DFT results

- amorphous mixed oxide of indium, gallium and zinc in the atomic proportions 1:2:1, Ga atom (bonded to 4 O at 1.80 to 1.90 Å), defect-free quenched configuration #4: LAK on r²SCAN geometries (remark: such values missed their lab check; a learned potential made the glass; the sign means little, as η is near 1) C_Q (e²qQ/h) of ⁷¹Ga 18.5 MHz
- amorphous mixed oxide of indium, gallium and zinc in the atomic proportions 2:3:1, Ga atom (bonded to 4 O; 3.80 Å from the defect) at an O vacancy holding one H (charge -1; as H on metal; the missing O was bonded to 1 In, 2 Ga and 1 Zn; nearest metals Zn at 1.5 Å, Ga at 1.8 Å, Ga at 2.1 Å, Zn at 2.6 Å and In at 3.6 Å): r²SCAN (remark: such values missed their lab check; a learned potential made the glass; metals trap two of the electrons, and in HSE06 such forms are almost never as stable as charge +1) C_Q (e²qQ/h) of ⁷¹Ga 17.1 MHz, quadrupole asymmetry parameter η 0.82
- a-InGaZnO4 at a low density of 4.75 g/cm³, Ga atom (neighbours O at 1.83, 1.86, 1.89 and 1.91 Å; nearest metal In at 3.10 Å; 3.9 Å from the defect) at an O vacancy (charge +2; the missing O was bonded to 2 In and 1 Ga; nearest metals Ga at 2.0 Å, In at 2.4 Å, Zn at 2.8 Å, Ga at 2.8 Å and In at 2.8 Å): r²SCAN (remark: such values missed their lab check; a learned potential made the glass; includes a lasting rearrangement of the glass) C_Q (e²qQ/h) of ⁷¹Ga 14.5 MHz, quadrupole asymmetry parameter η 0.37
- amorphous Ga-Zn oxide (Ga:Zn = 1:1), Ga atom (bonded to 4 O; 3.73 Å from the defect) at interstitial H (charge -1; as H on metal; nearest metals Zn at 1.6 Å, Ga at 2.2 Å, Ga at 2.4 Å, Ga at 2.9 Å and Ga at 3.0 Å): r²SCAN (remark: such values missed their lab check; a learned potential made the glass; usually not the lowest form at this charge; the sign means little, as η is near 1) C_Q (e²qQ/h) of ⁷¹Ga 14.0 MHz, quadrupole asymmetry parameter η 0.98
- amorphous In-Ga-Zn oxide (In:Ga:Zn = 2:2:1), Ga atom (bonded to 4 O at 1.83 to 1.88 Å) (the higher in coupling of 2 such), defect-free, quenched sample 1: LAK on r²SCAN geometries (remark: such values missed their lab check; a learned potential made the glass) C_Q (e²qQ/h) of ⁷¹Ga -11.9 MHz
- a-GaZnO (Ga:Zn = 5:1), Ga atom (bonded to 4 O; 3.86 Å from the defect) at an O vacancy holding one H (charge +1; as H on metal; the missing O was bonded to 3 Ga; nearest metals Ga at 1.8 Å, Ga at 2.0 Å, Ga at 2.0 Å, Zn at 3.2 Å and Ga at 3.4 Å): r²SCAN (remark: such values missed their lab check; a learned potential made the glass; includes a lasting rearrangement of the glass) C_Q (e²qQ/h) of ⁷¹Ga -12.9 MHz, quadrupole asymmetry parameter η 0.79
- a-InGaO (In:Ga = 1:2), Ga atom (bonded to 4 O; 2.23 Å from the defect) at an O vacancy (charge +2; the missing O was bonded to 1 In and 2 Ga; nearest metals Ga at 2.1 Å, In at 2.1 Å, Ga at 2.2 Å, Ga at 2.6 Å and Ga at 3.4 Å): r²SCAN (remark: such values missed their lab check; a learned potential made the glass; includes a lasting rearrangement of the glass) C_Q (e²qQ/h) of ⁷¹Ga 26.5 MHz, quadrupole asymmetry parameter η 0.35
- amorphous mixed oxide of indium, gallium and zinc in the atomic proportions 1:1:2, Ga atom (bonded to 4 O at 1.81 to 1.92 Å), defect-free quenched configuration #4: r²SCAN with semicore states (remark: such values missed their lab check; a learned potential made the glass) C_Q (e²qQ/h) of ⁷¹Ga 29.3 MHz
- a-GaZnO (Ga:Zn = 1:2), Ga atom (bonded to 4 O; to 5 O without the defect; 3.38 Å from the defect) at an O vacancy holding two H (charge 0; as two H on metals; the missing O was bonded to 2 Ga and 1 Zn; nearest metals Ga at 1.8 Å, Zn at 2.0 Å, Zn at 2.5 Å, Zn at 2.6 Å and Zn at 3.5 Å): r²SCAN (remark: such values missed their lab check; a learned potential made the glass; includes a lasting rearrangement of the glass) C_Q (e²qQ/h) of ⁷¹Ga -6.3 MHz, quadrupole asymmetry parameter η 0.72
- amorphous mixed oxide of indium, gallium and zinc in the atomic proportions 1:3:2, Ga atom (bonded to 4 O; 2.86 Å from the defect) at interstitial H (charge -1; as H on metal; nearest metals In at 1.7 Å, Zn at 1.9 Å, Ga at 2.3 Å, Ga at 2.9 Å and In at 3.3 Å): LAK on r²SCAN geometries (remark: such values missed their lab check; a learned potential made the glass; usually not the lowest form at this charge) C_Q (e²qQ/h) of ⁷¹Ga 13.6 MHz
- amorphous mixed oxide of indium, gallium and zinc in the atomic proportions 4:1:1, Ga atom (bonded to 6 O at 1.91 to 2.13 Å), defect-free quenched configuration #4: r²SCAN with semicore states (remark: such values missed their lab check; a learned potential made the glass) C_Q (e²qQ/h) of ⁷¹Ga 11.9 MHz
- amorphous In-Ga oxide (In:Ga = 3:1), Ga atom (bonded to 5 O; 3.43 Å from the defect) at interstitial H (charge +1; as a hydroxyl; nearest metals In at 2.7 Å, In at 2.8 Å, In at 2.8 Å, In at 3.0 Å and In at 3.0 Å): LAK on r²SCAN geometries (remark: such values missed their lab check; a learned potential made the glass; includes a lasting rearrangement of the glass; the sign means little, as η is near 1) C_Q (e²qQ/h) of ⁷¹Ga -16.0 MHz